Simulation summary

BaLaTeS in C2/m / vdW-DF3-opt2 / energy of formation: -1.94 eV per atom
Y2Ir2Ga in Immm / SevenNet-0 (machine-learned potential) / energy of formation: -0.89 eV per atom